Simulation summary

[r2SCAN] monoclinic Ga₂Al₂P₃As [Cm], (0 1 0) face, 3.9 Å film: electron affinity = 3.64 eV
[HSE06@PBE] Mg3ZnO4 [C2/m], (010) surface, 4.5 Å film: electron affinity = 3.30 eV
[PBE] Cd5SeTe4 [R3m], (010) surface, 6.9 Å film: electron affinity = 3.92 eV
[PBE+D3] Ca₂SrPBi, (110)-oriented film, about 9 Å thick (on the ordered crystal's own axes), with Sb for the outermost Bi: electron affinity = 3.23 eV